[GGA-PBEsol] orthorhombic B2PAs (space group Pmc21), +2.4% equibiaxial strain in (001): lowest zone-center optical phonon frequency (negative if imaginary) = 137.0 cm⁻¹